Calculated properties

The Mg–H complex (Mg<sub>Sc</sub>–H<sub>i</sub>) in bixbyite scandium oxide (charge 0, C1 symmetry, atom: the defect's H, with 1 O and 1 Mg as neighbours) was studied in r2SCAN, where its valence angle ∠(O–H–Mg) equals 85 deg, its H···O distance to the nearest acceptor that the O–H bond points toward equals 1.61 Å, its O···O distance to the nearest acceptor that the O–H bond points toward equals 2.56 Å and its ∠O–H···O (nearest acceptor faced by O–H) equals 156 deg.